Mg2Sn2GeO8 [No. 5] was studied in DFT (r2SCAN), where its crystallographic density Dx equals 5.303 g/cc, its mean distance to the closest neighbouring atom equals 1.969 Å, its a equals 10.07 Å, its b lattice parameter equals 5.936 Å, its c-axis length equals 5.221 Å and its angle β between the conventional lattice vectors a and c equals 102.3 deg.